DFT results

At the HSE level, the tetragonal RuIrCu (001) surface (P4/nmm) (10.8 Å thin film) shows a DOS near EF (about ±0.2 eV) of 0.796 states/eV per atom.

According to GGA-PBEsol, the Hf(Mo) defect (site 2 of 2) in tetragonal V5Mo3 (P4/mmm) (1 out of 12) has a substitution energy of 1.1 eV.

At the r2SCAN0 level, the Ca(Mg) defect in rhombohedral MgCd3Zn2O6 (R3) (1 out of 4) shows a computed widest band gap in the vicinity of the Fermi level of 2.854 eV and a computed energy separation between the highest filled and lowest empty states of 2.854 eV.

According to r²SCAN, Ni substituting for Rh in a sheet of RhAlCl6 (1 in 4) has a substitution energy of 0.6 eV.

At the r2SCAN+D3(BJ) level, monoclinic ZrV2SnSe8 (C2) (remark: doubtful: the cells may differ in a second way, such as a distortion that only some of them made, so their differences needn't come from the stated change) shows a computed bandgap of 0.0 eV.

According to BEEF-vdW, the monoclinic K2PuCl6 (110) surface (C2/m) (5.9 Å thin film) has a largest atomic spin magnetic moment of 4.331 μB.

According to r²SCAN, the (11-20) surface of LuTeH (P-6m2) (9.6 Å film) has a computed bandgap of 1.8 eV.

According to rev-vdW-DF2, a neutral C interstitial in LaRu (P63/mmc) (32-atom cell, from the pure elements) (remark: doubtful: it includes the strain energy of another functional's geometry) has a formation energy of 1.0 eV.